DFT results

Formula	Space group	System	Theory	Average DOS within approximately ±0.4 eV of the Fermi level [states/eV per atom]
Ge13C	I-4m2	-2% biaxial strain in the (001) plane	r²SCAN+SOC	0.069